formula	space group	case	method	remark	result
NaLuO2	R-3m, rhombohedral	(10-10) face, 4.8-Å-thick slab	r²SCAN	-	calculated E_gap 0.00 eV
CaLaAgSi3	Fmmm, orthorhombic	neutral lanthanum vacancy, 24-atom supercell, elemental reference states	r²SCAN	-	formation energy E_f 3.90 eV
MgGa2GeO6	C2/c, monoclinic	(100) face, 8.3-Å-thick slab	HSE	-	calculated E_gap 4.36 eV
ordered ZnSe0.75Te0.25	Amm2, orthorhombic	antimony-on-tellurium substitution, 1/4 substitution	HSE	-	calculated maximum gap around the Fermi energy 0.833 eV; calculated HOMO-LUMO gap 0.000 eV
Sc5Si2Te2	-	(001)-cut slab, thickness: approx. 11 Å, indexing: ordered cell, substitution: Ga for outermost Sc	DFT-LDA	-	calculated E_gap 0.00 eV
beta-WSnO4	-	indium-on-tin substitution, 1/4 substitution	r²SCAN	-	net spin magnetic moment per cell 1 Bohr magnetons; largest local spin magnetic moment μ_spin 0.439 Bohr magnetons
NbS3-I	P-1	Mo substituting for Nb (site 1 of 2), 1 in 8	r²SCAN+D3(BJ)+SOC	doubtful: it includes the strain energy of another functional's geometry	substitution energy 2.04 eV
CrNi14Ga	P4/mmm, tetragonal	neutral nickel vacancy (site 1 of 5), 32-atom supercell, elemental reference states	r²SCAN+rVV10	-	formation energy E_f 1.57 eV